Computed values

GeBiSbTe4 (R3m, #160)
functional: HSE06
remark: doubtful: the step to a band edge, which was taken from another method's bands, may not hold here
calculated band gap: 0.4 eV
lab value: GeBiSbTe4 (trigonal, R-3m): band gap = 0.2 eV

ordered Ge0.375Si0.625 (Cmm2, #35)
functional: r2SCAN
calculated band gap: 0.6 eV

ordered MoS0.5Se1.5 (P3m1, #156), uniaxial strain ε = +1.2% along [0001]
functional: r2SCAN
calculated band gap: 0.7 eV

rutile SnO2, under 6 GPa pressure
functional: revPBE+D3(BJ)
calculated band gap: 1.6 eV
lab value: SnO2 (P42/mnm) at ambient pressure: band gap = 3.5 eV (approximate)

ordered AlP0.4As0.4Sb0.2 (R3m, #160)
functional: PBEsol
calculated band gap: 0.2 eV

PbGeO2Te (I4mm, #107), constrained to the PbSnO2Te lattice
functional: PBEsol
calculated band gap: 0.0 eV

Pt3Pd3CoMn (Pmm2, #25), constrained to the MnCoPd3Fe3 lattice
functional: PBEsol
calculated band gap: 0.0 eV

rock-salt PbSe (Fm-3m)
functional: HSE06
calculated band gap: 0.7 eV
lab value: band gap = 0.27 eV (approximate)

GaBAs2 (R3m, #160)
functional: PBEsol
calculated band gap: 0.2 eV

CdS (P63mc, #186)
functional: HSE06
calculated band gap: 2.1 eV
lab value: CdS (phase not stated): band gap = 2.43 eV (298 K, direct, bulk value)

Pb6SeTe5 (C2/m, #12), biaxially strained by -1.2% in the (100) plane
functional: HSE06@PBE
calculated band gap: 0.8 eV

Co4WNb (F-43m, #216)
functional: r2SCAN
calculated band gap: 0.0 eV

Pb2BiTaO6 (Pmm2)
functional: LDA
calculated band gap: 1.2 eV

Ge3N4 (P31c)
functional: HSE06@PBE
calculated band gap: 4.0 eV

B3As2Sb (P3m1, #156), uniaxial strain ε = -1.6% along [0001]
functional: MS2
calculated band gap: 1.0 eV

ZnMg2O3 (I4/mmm, #139), shear strain of +3% between the [001] and [110] directions
functional: HSE06@PBE
calculated band gap: 4.3 eV

MoW2Nb2 (C2/m, #12), biaxially strained by -2% in the (001) plane
functional: PBE
calculated band gap: 0.0 eV

GaAlAs2 (Cm), +0.8% uniaxial strain along [100]
functional: PW91
calculated band gap: 1.1 eV

HfS2, sheet
functional: HSE06@PBE
calculated band gap: 2.2 eV

ZrGeO4 (P321, #150), under 0.5 GPa pressure
functional: HSE06@PBE
calculated band gap: 5.8 eV

alpha-SnO, biaxially strained by +3.6% in the (001) plane
functional: PBE+D3
calculated band gap: 0.7 eV
lab value: unstrained SnO (P4/nmm): band gap = 0.7 eV

VTa3O10 (Pm, #6)
functional: AM05
calculated band gap: 1.5 eV

Al10CuTa (R-3, #148), uniaxial strain ε = -2% along [0001]
functional: PBEsol
calculated band gap: 0.0 eV

NbAlSr2O6 (P4/mmm, #123), uniaxial strain ε = -0.75% along [100]
functional: PBE
calculated band gap: 0.4 eV